Calculated properties

formula & symmetry & functional & remark & E$_{f}$ [eV/atom] \\
\hline
FeNbO$_{4}$ & Pnc2, No. 30 & TPSS & not the ground state; doubtful: it includes the strain energy of another functional's geometry & -2.03 \\
Cd3Sn3Bi2AsSb3 & Cm & HSE06 hybrid DFT & - & -0.01 \\